First-principles data

[r2SCAN meta-GGA] cubic GaAs (gallium monoarsenide) (F4̄3m, #216), substitutional N on the As site at a perfect screw dislocation, Burgers vector 1/2⟨110⟩, line along ⟨110⟩, core structure: glide set, reconstructed with a double period, one defect per 16.0 Å of line: nearest-neighbor distance of N at the dislocation core, charge state 0 = 1.84 angstrom, Löwdin charge on N at the dislocation core in charge state 0 = -0.79 e, lowest-energy site to core center distance (q = 0) = 0.9 angstrom, Voronoi excess volume, before segregation, of its most favourable core site at charge 0 = 5.6 %